CuAl3 (space group P-3m1), (10-10) surface, 9.6 Å film; GGA-PBE; density of states N(E) averaged over approximately EF ± 0.2 eV: 0.319 states/eV per atom
Cr3Te2Se (space group P-6m2); GGA-PBEsol; density of states N(E) averaged over approximately EF ± 0.2 eV: 0.460 states/eV per atom; spin polarization ratio near the Fermi energy: 60.11 %; largest atomic spin magnetic moment: 3.804 Bohr magnetons
ZrTe2 (space group P-3m1); r2SCAN+D3(BJ)+SOC; density of states N(E) averaged over approximately EF ± 0.2 eV: 0.281 states/eV per atom; average band velocity magnitude at EF: 5.050 10⁵ m/s
MoSnS4 (space group C2/m, monoclinic), two-dimensional (2D) nanosheet, layer count 1; LDA; density of states N(E) averaged over approximately EF ± 0.2 eV: 0.361 states/eV per atom
Fe2WHf (space group P4/mmm, tetragonal); RPBE; density of states N(E) averaged over approximately EF ± 0.2 eV: 0.767 states/eV per atom; average band velocity magnitude at EF: 3.237 10⁵ m/s; spin polarization ratio near the Fermi energy: 61.75 %; largest atomic spin magnetic moment: 1.151 Bohr magnetons
ZrCu2P2 (space group P-3m1, trigonal); LDA (VWN); density of states N(E) averaged over approximately EF ± 0.2 eV: 0.145 states/eV per atom
TiSi (space group Cmmm), (100) surface, 7.2 Å film; rVV10; density of states N(E) averaged over approximately EF ± 0.2 eV: 0.717 states/eV per atom
BiNbCl (space group P3m1, trigonal); GGA-PBEsol; density of states N(E) averaged over approximately EF ± 0.2 eV: 0.562 states/eV per atom; average band velocity magnitude at EF: 4.304 10⁵ m/s
ZrPtSe2Te2 (space group Pm); LDA; density of states N(E) averaged over approximately EF ± 0.2 eV: 0.164 states/eV per atom
Zr2OsCu (space group P4/mmm); GGA-PBE; density of states N(E) averaged over approximately EF ± 0.2 eV: 0.806 states/eV per atom; average band velocity magnitude at EF: 3.231 10⁵ m/s; G_VRH: 58.29 GPa; Young's modulus E in the Hill approximation: 155.3 GPa; C11: 243.7 GPa; C12: 120.8 GPa
(110) tetragonal LaC2 surface (space group I4/mmm, tetragonal), film 11.2 angstroms in thickness; r²SCAN; density of states N(E) averaged over approximately EF ± 0.2 eV: 0.359 states/eV per atom
VO2, slab cut parallel to the (100) plane, thickness: approx. 11 Å; GGA-PBEsol; density of states N(E) averaged over approximately EF ± 0.2 eV: 0.470 states/eV per atom; spin polarization ratio near the Fermi energy: 82.65 %; largest atomic spin magnetic moment: 1.240 Bohr magnetons
(100) GaFe2PrSb surface (space group I4mm, tetragonal), film 8.2 angstroms in thickness; LDA (remark: doubtful); density of states N(E) averaged over approximately EF ± 0.2 eV: 1.199 states/eV per atom
(001) GeSb surface (space group Fm-3m, cubic), film 5.7 angstroms in thickness; MS2; density of states N(E) averaged over approximately EF ± 0.2 eV: 0.359 states/eV per atom
L10 ZnPd (space group P4/mmm, tetragonal); r²SCAN; density of states N(E) averaged over approximately EF ± 0.2 eV: 0.214 states/eV per atom; average band velocity magnitude at EF: 11.02 10⁵ m/s
(100) TiSiGe surface (space group C2/m, monoclinic), film 13.7 angstroms in thickness; r²SCAN; density of states N(E) averaged over approximately EF ± 0.2 eV: 0.315 states/eV per atom
C40 TaSi2 (space group P6422); revPBE; density of states N(E) averaged over approximately EF ± 0.2 eV: 0.366 states/eV per atom
(100) WTaSi4 surface (space group C2/m, monoclinic), film 12.0 angstroms in thickness; GGA-PBE; density of states N(E) averaged over approximately EF ± 0.2 eV: 0.490 states/eV per atom
(100) CoRuSi2 surface (space group P21, monoclinic), film 4.6 angstroms in thickness; GGA-PBEsol; density of states N(E) averaged over approximately EF ± 0.2 eV: 0.951 states/eV per atom; spin polarization ratio near the Fermi energy: -8.01 %; largest atomic spin magnetic moment: 0.092 Bohr magnetons
(110) CuPtHf2 surface (space group P4/mmm, tetragonal), film 9.4 angstroms in thickness; GGA-PBEsol; density of states N(E) averaged over approximately EF ± 0.2 eV: 0.944 states/eV per atom
In5N2P3 (space group R3m); r2SCAN+D3(BJ); density of states N(E) averaged over approximately EF ± 0.2 eV: 0.073 states/eV per atom
PtS2 (space group Pnnm), (001) surface, 9.2 Å film; GGA-PBE; density of states N(E) averaged over approximately EF ± 0.2 eV: 0.507 states/eV per atom
Ni2AuAg (space group C2/m), (010) surface, 5.5 Å film; GGA-PBE; density of states N(E) averaged over approximately EF ± 0.2 eV: 1.358 states/eV per atom; spin polarization ratio near the Fermi energy: -68.09 %; largest atomic spin magnetic moment: 0.676 Bohr magnetons
CoFe4 (space group I4/mmm, tetragonal); WC; density of states N(E) averaged over approximately EF ± 0.2 eV: 0.782 states/eV per atom; spin polarization ratio near the Fermi energy: 24.22 %; largest atomic spin magnetic moment: 2.574 Bohr magnetons
(11-20) HgGeSb2 surface (space group R3m, rhombohedral), film 6.7 angstroms in thickness; GGA-PBEsol; density of states N(E) averaged over approximately EF ± 0.2 eV: 0.399 states/eV per atom
(100) NiCoGeSi surface (space group P21, monoclinic), film 4.6 angstroms in thickness; GGA-PBE; density of states N(E) averaged over approximately EF ± 0.2 eV: 0.672 states/eV per atom
(001) B20 AlPt surface (space group P213, cubic), film 9.7 angstroms in thickness; PW91; density of states N(E) averaged over approximately EF ± 0.2 eV: 0.327 states/eV per atom
(101) L10 PtFe surface (space group P4/mmm, tetragonal), film 17.5 angstroms in thickness; WC; density of states N(E) averaged over approximately EF ± 0.2 eV: 0.766 states/eV per atom; spin polarization ratio near the Fermi energy: -45.27 %; largest atomic spin magnetic moment: 2.998 Bohr magnetons
Al3Nb, slab cut parallel to the (100) plane, approximately 8 Å thick, with Ni on the outermost Al sites; LDA; density of states N(E) averaged over approximately EF ± 0.2 eV: 1.050 states/eV per atom
(11-20) WTaC surface (space group P3m1, trigonal), film 9.2 angstroms in thickness; GGA-PBEsol; density of states N(E) averaged over approximately EF ± 0.2 eV: 0.667 states/eV per atom
(110) Li surface (space group Im-3m, cubic), film 7.3 angstroms in thickness; GGA-PBE; density of states N(E) averaged over approximately EF ± 0.2 eV: 0.524 states/eV per atom
α-TiBr3, two-dimensional (2D) nanosheet, layer count 1; optB88-vdW; density of states N(E) averaged over approximately EF ± 0.2 eV: 0.773 states/eV per atom; spin polarization ratio near the Fermi energy: 100 %; largest atomic spin magnetic moment: 0.971 Bohr magnetons